First-principles data

At the r2SCAN+rVV10 level, SiH3(NiPr2) adsorbed on fluorinated rutile SnO2(110), with 4.7 terminal F and 4.7 bridging F per nm² (coverage 0.78 per nm², intact) (remark: the gap nearly closes, so it's sensitive to the cell and method; at best metastable, as a reacted form is lower in r2SCAN+rVV10) shows a q_ads (Bader, net) of 0.97 e, a vacuum level shift upon adsorption of -3.04 eV and an absolute Hirshfeld spin moment of the adsorbate of 0.97 μ_B.
According to rev-vdW-DF2, adsorbed CHC(C)NH2 on Co/Si-terminated CoSi2(110) has a total net Bader charge summed over the adsorbate atoms of -1.94 e, a work-function difference between the surface with and without the adsorbate, one adsorbate per 1.21 nm² of -0.62 eV and an upper end of the adsorbate's harmonic vibrational spectrum of 3573 cm-1.